Sn2BeMgP4 [I-4, tetragonal] was studied in G₀W₀@r²SCAN (with r²SCAN's spin-orbit coupling added), where its computed E_g^dir (G0W0+SOC) equals 2.07 eV and its computed direct QP gap minus fundamental QP gap (G_0W_0, SOC included) equals 0.05 eV.
Within r²SCAN+rVV10, Ba3ZnO4 [I4/mcm] is found to have a magnetic moment of 0.00 Bohr magnetons per atom.
Within r²SCAN, FeCrAs4 [P2/m, monoclinic] is found to have a shear modulus of 83 GPa and an elastic modulus of 198 GPa.
Within r²SCAN, PdCoV6 [P4/mmm, tetragonal] is found to have a maximum local moment m_max of 1.28 μB, a saturation magnetization of 0.12 T, a magnitude of the spin polarisation of the Fermi-level density of states of 74 % and an energy advantage of parallel spin alignment over the best alternative arrangement of -13 meV per magnetic atom.
Within r²SCAN+rVV10, a (0001) slab of YSb3Te6 [R3m, rhombohedral] is found to have a specific surface energy of 0.18 J m⁻².
scheelite hafnium germanate was studied in r²SCAN (remark: without LO-TO splitting), where its maximum zone-center phonon frequency (no LO-TO splitting) equals 800 cm-1.
Within r²SCAN+rVV10, Bi2TlTe4 [R-3m, rhombohedral] is found to have a cell volume per atom of 33.9 Å³ per atom.
Within r²SCAN+rVV10, InZn2AgTe4 [Pm, monoclinic] is found to have a heat of formation of -0.41 eV atom⁻¹.
carbon subsulfide [Cmce, orthorhombic] was studied in r²SCAN+rVV10, where its heat of formation equals 0.66 eV atom⁻¹.
Ba2Ta5O9 [P4/mmm] was studied in r²SCAN, where its cell volume per atom equals 13.3 Å³ per atom.
LaCd3As3 [Cmcm] was studied in r²SCAN, harmonic, where its lowest Γ-point optical phonon frequency (r2SCAN, negative if imaginary) equals 10 cm-1, its frequency of the top phonon branch at Γ at the r2SCAN level, ignoring LO-TO splitting equals 227 cm-1, its min. cell-doubling phonon freq. (r2SCAN, imaginary as negative) equals 9 cm-1, its wavenumber of the largest imaginary mode at the r²SCAN level (written as negative, 0 if absent) equals 0 cm-1, its highest lattice vibrational frequency from the r2SCAN meta-GGA equals 239 cm-1 and its r²SCAN mean phonon frequency equals 118 cm-1.
UPrTe6 [Amm2, orthorhombic] was studied in r²SCAN+rVV10 (remark: 4f moments left out), where its maximum local moment m_max equals 2.59 μB, its saturation magnetization equals 0.00 T, its magnitude of the spin polarisation of the Fermi-level density of states equals 0.00 % and its energy advantage of parallel spin alignment over the best alternative arrangement equals -8 meV per magnetic atom.